Simulation summary

1. NiCsTe (#62): r²SCAN volume 34.2 Å³ per atom
2. Au₅Rb (#191): phonons alone in r2SCAN, at 300 K mean free path of electrons at 300 K in r2SCAN 14.5 nm
3. GeCl₃ (#167): r2SCAN+rVV10 plasma frequency along a 2.22 eV, plasma frequency along b 2.22 eV, plasma frequency along c 2.53 eV, highest plasma frequency of any direction 2.53 eV
4. InO₄N (#148): r2SCAN+rVV10 formation energy -0.91 eV per atom